With RPBE//rev-vdW-DF2, we obtain for scission of surface-bound CH3CCH into surface-bound CH3C and CH on the Co/Si termination of CoSi2(110) an energy barrier for the surface reaction from the adsorbed initial state of 1.82 eV and a transition-state energy relative to the gas-phase reactant of 0.12 eV. Calculations on the complex formed by an arsenic dopant on a silicon site and a carbon dopant on an oxygen site in α-quartz SiO2 [P3221] (spin-polarized, total moment 0 μB at charge state -1 and 1 μB at charge state -2, not the lowest-energy structure but a metastable one at charge state -1) with DD-r²SCAN (remark: it has rearranged away from the named sites; one charge is never the lowest (negative U); the pair isn't bound at some charges; from an extrapolated curve; such barriers missed their lab check, and real ones can be far lower) yield an electron capture barrier from Marcus theory (initial charge state -1) of 0.15 eV. Calculations on an O atom (bonded to 3 In at 2.05 to 2.13 Å) in amorphous ternary oxide containing indium and gallium in a mole ratio of 1 to 1 (pristine, quenched model 7) with r²SCAN with semicore states (remark: such values missed their lab check; a learned potential made the glass) yield a nuclear quadrupole coupling constant C_Q of ¹⁷O of 5.03 MHz. With r²SCAN with semicore states, we obtain for an O atom (bonded to 3 Ga at 1.83 to 1.98 Å) (the lower in coupling of 2 such) in amorphous ternary oxide containing gallium and zinc in a mole ratio of 5 to 1 (pristine, quenched model 7) (remark: such values missed their lab check; a learned potential made the glass) a nuclear quadrupole coupling constant C_Q of ¹⁷O of 5.28 MHz. With rev-vdW-DF2//r²SCAN+rVV10, we obtain for the etch step *TiF + *F → TiF2(g) (the Ti is an adatom, and takes F from the terrace) on Ti(0001) with 3.4 F per nm² on its terrace (1.19 nm² cell) (remark: not checked against measurements; its electronic state is in doubt; r2SCAN+rVV10's magnetism here may be an artefact; the open-shell product is less sure) an overall barrier height with desorption, max(Ej − Ei) for state j after state i of 4.40 eV. Calculations on a V_O + NH complex near the a-HfO2/a-InGa3Zn2O8 interface (0.7 Å deep in a-InGa3Zn2O8, measured from interface 1) with TASK (remark: one site in one model; the passivant doesn't stay bonded at the defect; includes a wider rearrangement of the stack; the same calculation in HSE06 missed its lab check) yield a defect level (+5/0) above EV of a-InGa3Zn2O8 of 1.39 eV. With optB88-vdW//rev-vdW-DF2, we obtain for the reaction SiBr3* → SiBr2* + Br* on Si-terminated HfSi(210) (axes b < c < a) (remark: not checked against measurements) a ΔE_rxn (species adsorbed separately) of -0.42 eV. Calculations on a chlorine substitutional in Si-I (charge 0, spin 1/2, about C1 symmetry, nucleus: Si with 4 Si at 2.35 to 2.36 Å, 3.63 Å from the atom with the most spin) with r²SCAN on HSE06 geometries (remark: may be spin-contaminated; the isotropic part lacks core polarization) yield a ²⁹Si isotropic hf coupling (Axx + Ayy + Azz)/3 of -41.3 MHz and a ²⁹Si dipolar hyperfine coupling T (A∥ = a_iso + 2T) of -3.35 MHz. With r²SCAN on HSE06 geometries, we obtain for the complex formed by a carbon dopant on an oxygen site and a tin dopant on a hafnium site in m-HfO2 (charge +1, spin 1/2, on the O site with 3 Hf at a mean 2.08 Å, about C1 symmetry, nucleus: O with 2 Hf at 1.99 to 2.10 Å and 1 Sn at 2.06 Å, 2.8 Å from the atom with the most spin) (remark: this charge is never the stable one) a ¹⁷O nuclear quadrupole coupling e²Qq/h of -1.51 MHz and a net spin within the atom's Voronoi cell of 0.020 electrons. Calculations on a Ga atom (bonded to 4 O; 3.53 Å from the defect) at interstitial H (charge -1; as H on metal; nearest metals In at 1.8 Å, In at 2.0 Å, In at 3.0 Å, In at 3.4 Å and Ga at 3.5 Å) in amorphous In-Ga oxide (In:Ga = 2:1) with r2SCAN (remark: such values missed their lab check; a learned potential made the glass; usually not the lowest form at this charge; includes a lasting rearrangement of the glass) yield a ⁷¹Ga C_Q of -12.8 MHz and an asymmetry parameter of the nuclear quadrupole interaction of 0.86. With r2SCAN, we obtain for AlN (P63mc) with S on 6.25% of the N sites (3.0×10²¹ cm⁻³) (periodic array of neutral dopants, at the undoped r2SCAN lattice, no spin-orbit coupling) (remark: not checked against measurements; one dopant per cell can't show mixed charge states) a host-band free-carrier count per dopant of 0.00. With rev-vdW-DF2, we obtain for SiH3CH3 adsorbed on an IrSi(011) slab (axes b < a < c), Si-terminated and precovered with 8.9 Cl per nm² (in-plane cell area 1.57 nm²) an intramolecular C–H bond length of the adsorbed species of 1.10 Å, an intramolecular C–Si bond length of the adsorbed species of 1.88 Å and a d_max(Si-H) within the adsorbate of 1.50 Å. With r²SCAN+rVV10, we obtain for the reaction N-Zr(NH2)(NMe2)2* + NH3 → N-Zr(NH2)2(NMe2)* + HNMe2 (co-reactant's ligand exchange; following N-H* + Zr(NMe2)4 → N-Zr(NMe2)3* + HNMe2 and then N-Zr(NMe2)3* + NH3 → N-Zr(NH2)(NMe2)2* + HNMe2; the grafted Zr is bonded to one NH and one NH2 of the surface) on β-Si3N4(0001) surface with 6.0 NH2/nm² and 6.0 NH/nm² (in-plane supercell area of 1.50 nm²) (remark: this method missed its lab check on barriers) a ΔE‡ relative to the adsorbed reactants of 0.84 eV, an ETS relative to the separated reactants of 0.26 eV, a reverse barrier from the adsorbed products of 0.74 eV and an overall kinetic barrier (largest E_later − E_earlier over all pairs of states, counting desorption) of 1.01 eV. With HSE06 on r²SCAN+rVV10 geometries, we obtain for (Ga, Gd) co-doped layered hexagonal AlN with 8.33% Ga and 8.33% Gd on the cation sites, layers held flat (zero pressure, one Al40Ga4Gd4N48 SQS) (remark: not checked against measurements) a relative energy with respect to the wurtzite phase of 261.2 meV per formula unit. With r²SCAN+rVV10//rev-vdW-DF2, we obtain for the elementary step CH3C(O)CHCCH2* → CH3CCHCCH2* + O* on the Al/Cu-terminated η2-CuAl(001) surface, with cell axes ordered b < c < a (remark: the same calculation in rev-vdW-DF2 missed its lab check; the surface itself rearranges) an energy barrier for the surface reaction from the adsorbed initial state of 1.03 eV and a transition-state energy relative to the gas-phase reactant of -2.43 eV. Calculations on the complex formed by an yttrium dopant on an aluminum site and the nitrogen vacancy in wurtzite AlN (charge -1, spin 1, about Cs symmetry, nucleus: Al with 3 N at 1.90 to 1.95 Å, 2.91 Å from the atom with the most spin, mean of 2 alike) with PBEsol on HSE06 geometries (remark: the ground state is unsure) yield a ²⁷Al CQ of -3.92 MHz and a net spin within the atom's Voronoi cell of 0.257 electrons. With r2SCAN, we obtain for SnO2 (P42/mnm) with a substitutional iodine concentration of 1.7×10²¹ cm⁻³ (3.12% of the oxygen positions) (neutral dopants repeated periodically, r2SCAN lattice constants of the undoped host, site symmetry m (Cs), SOC neglected) (remark: the same calculation in HSE06 missed its lab check; the host is distorted throughout the cell; another form is close in energy, and other methods may prefer it) an absorption-edge blueshift of the pristine host in the rigid-band approximation (RBA) at equivalent electron doping of 1.818 eV, a m*_opt (undoped host, rigid bands, same electron concentration) of 0.454 m_e and an unscreened plasma frequency ħω_p (rigid-band model of the undoped host, same electron density) of 2.29 eV. Calculations on an In atom (bonded to 6 O; 3.85 Å from the defect) (the higher in coupling of 2 such) at an O vacancy (charge +2; the missing O was bonded to 2 In and 1 Zn; nearest metals Zn at 1.7 Å, In at 2.5 Å, In at 2.6 Å, In at 3.4 Å and In at 3.5 Å) in non-crystalline In–Ga–Zn oxide with [In]:[Ga]:[Zn] = 10:1:1 with HSE06 on r²SCAN geometries (remark: such values missed their lab check, which had only other elements; a learned potential made the glass) yield a ¹¹⁵In quadrupolar coupling constant C_Q of 225 MHz. Calculations on scission of surface-bound Hf(NH3)I3 into surface-bound HfI3 and NH3 on the Hf/N termination of HfN(100) with optB88-vdW//rev-vdW-DF2 (remark: this method puts whole depositions too far uphill) yield a ΔE_rxn (species adsorbed separately) of 0.03 eV. Calculations on the etch step (*N)(*O)2Si(NH2) + HF(g) → (*N)(*O)2SiF + NH3(g) (HF replacing NH2) on NH2/OH/NH-terminated a-Si2N2O (1.7, 3.4 and 3.4 groups/nm², respectively) (1.18 nm² slab cell, reaction at the Si with starting bonds of 1.63 and 1.64 Å to O and 1.71 and 1.72 Å to N, of which the 1.71 Å one is cleaved) with HSE06-D3(BJ)//r²SCAN+rVV10 (remark: r2SCAN+rVV10 missed its lab check on barriers; its edge-sharing tetrahedra may be unusually reactive; one patch of a glass that a learned potential made; one site of one small amorphous model; the surface is metastable, as it has a lower form) yield a reaction barrier measured from the adsorbed initial state of 0.68 eV, a barrier height relative to the separated reactants of -0.24 eV and a reverse barrier from the adsorbed products of 1.12 eV. With r²SCAN + Kubo-Greenwood on PBEsol geometries, we obtain for randomly distributed substitutional Cu on Zr sites in ZrN [Fm-3m] (2.9 defects per 100 lattice sites, i.e. 6% of the Zr sublattice, static lattice, directionally averaged) a residual (zero-temperature) resistivity of 15.3 μΩ-cm and a residual resistivity per unit defect concentration of 5.3 μΩ cm per % of sites. Calculations on the protonolysis reaction Mo(CH3O)2F4(g) + CH3OH(g) → Mo(CH3O)3F3(g) + HF(g) with PW6B95-D3(BJ)//ωB97X-D3(BJ) (ωB97X-V for some structures) (remark: the same calculation in ωB97M-V missed its lab check on transition metals' reaction enthalpies) yield a ΔH_rxn at 298 K of 1.1 kJ mol⁻¹. Calculations on a nitrogen dopant on an oxygen site in zircon-type ZrSiO4 (net spin moment: 1 μB for charge 0, 0 μB for charge -1) with r2SCAN yield a mass-weighted displacement ΔQ between charge states 0 and -1 of 1.99 amu^½ Å and a largest shift in atomic position between the relaxed 0 and -1 charge states of 0.14 Å. Calculations on Ge_Ta substitutional defect in amorphous Ta50C25N25 (sample mean, one value per site) with PBEsol on r²SCAN geometries (remark: not checked against measurements; a learned potential made the glass) yield a substitution energy with bulk Ge and bulk Ta as reference states of 2.95 eV. With r2SCAN, we obtain for a palladium dopant on an aluminum site in NbAl3 [I4/mmm] (lowest of the nonequivalent sites, elemental-reference or zero-vacancy-energy bounds for the rich limits, equilibrium with other compounds disregarded) (remark: not checked against measurements) a defect formation energy of dissolved Pd, Nb-rich chemical potentials, bulk Pd reference of -0.65 eV and a defect formation energy of dissolved Pd, Al-rich chemical potentials, bulk Pd reference of -0.01 eV. With r2SCAN, we obtain for interstitial Pt in alpha-Al2O3 [R-3c] (net spin 1 μB at charge -1 and 0 μB at charge -2, in a metastable form at charge -2) (remark: one charge is never the lowest (negative U); such barriers missed their lab check, and real ones can be far lower) a classical electron trapping barrier from configuration-coordinate potential energy curves, defect charge -1 before capture of 0.06 eV, an electron capture barrier from Marcus theory (initial charge state -1) of 0.05 eV and a Marcus-theory energy barrier to hole capture, initial charge -2 of 2.34 eV. With r²SCAN on HSE06 geometries, we obtain for Os on Ge's site in rutile GeO2 [P42/mnm] (charge 0, spin 1, about D2h symmetry, nucleus: O with 2 Ge at 1.86 to 1.89 Å and 1 Os at 1.97 Å, 1.97 Å from the atom with the most spin, mean of 4 alike) (remark: in a test radical the isotropic part was over 25% off the all-electron value) a ¹⁷O hyperfine coupling (Axx + Ayy + Azz)/3 of -5.84 MHz and a uniaxial hyperfine constant b of the oxygen-17 nucleus (A∥ = a + 2b) of -7.04 MHz. Calculations on C bound to the Rh vacancy in RhSi [Pnma] with r2SCAN (remark: not checked against measurements) yield a log10 of the vacancy-to-host-atom ratio at which half of the carbon is trapped at 100 °C of -24.1, a log10 of the vacancy-to-host-atom ratio at which half of the carbon is trapped at 400 °C of -13.5 and a log10 of the vacancy-to-host-atom ratio at which half of the carbon is trapped at 800 °C of -8.5. Calculations on Hf0.5Zr0.5O2 + 6.25 at.% Ca (cation basis), orthorhombic Pbca, antipolar, with 3.12% of O sites empty to balance the dopant charge (epitaxially strained to the (111) plane of the polar phase at 0% biaxial strain, in its own lowest-energy orientation, single Hf15Zr15Ca2O62 SQS) with r²SCAN+rVV10 yield a volume/cation of 33.72 Å3 and a (σxx + σyy)/2 with z along the plane normal, tensile positive of 0.9 GPa. With LAK with a full core hole on r²SCAN geometries, we obtain for an O atom (neighbours Zn at 1.83 Å (which has 4 O), Zn at 1.87 Å (4 O), In at 2.08 Å (5 O)) in non-crystalline In–Ga–Zn oxide with [In]:[Ga]:[Zn] = 2:1:3 (quenched sample no. 7, free of defects, convolved with a 1 eV broadening function, energies calibrated on the observed peak of ZnO) (remark: such values missed their lab check; a learned potential made the glass) an O K-edge absorption onset at a cross section of 0.25 Mb of 531.64 eV, an absorption-weighted mean photon energy ⟨E⟩ at the O K edge from 528 to 548 eV of 538.70 eV, an energy of the 1st of 4 peaks in the oxygen K-edge X-ray absorption spectrum of 533.9 eV, an O K-edge XAS peak position (peak 2 of 4) of 537.1 eV, an energy of the 3rd of 4 peaks in the O K-edge XAS spectrum of 540.2 eV and an O K-edge NEXAFS peak position (4th of 4) of 544.0 eV. With r²SCAN with HSE06 band edges, we obtain for a rhenium dopant on a zirconium site in HfZrO4 [P-1] (alloy with an ordered atomic arrangement) (remark: such peaks were too low in GaN) a peak emission energy Eem for hole capture at charge 0 (if radiative) of 1.68 eV. With PBEsol on HSE06 geometries, we obtain for Sc on Si's site next to interstitial O in 4H-SiC [P63mc] (4H polytype, charge +1, spin 1, on the quasi-cubic site of Si, about C1 symmetry, nucleus: O with 1 C at 1.37 Å, 1 Si at 1.68 Å and 1 Sc at 2.03 Å, part of the defect, 1.37 Å from the atom with the most spin) (remark: the ground state is unsure) a ¹⁷O hyperfine coupling (Axx + Ayy + Azz)/3 of -2.81 MHz, a uniaxial hyperfine constant b of the oxygen-17 nucleus (A∥ = a + 2b) of -4.97 MHz, a ¹⁷O nuclear quadrupole coupling e²Qq/h of 7.90 MHz and a net spin within the atom's Voronoi cell of 0.094 electrons.